DFT results

PBEsol gives PdPtCd2 (space group P4/mmm) a resistivity of a square wire of width 8 nm at 300 K of 12.3 micro-ohm cm.